Formula; System; Theory; Shortest bond from adsorbate P to surface Cu [Å]
PH3 on the bare copper (100) surface; non-dissociative adsorption, θ = 0.99 nm⁻²; vdW-DF2; 2.35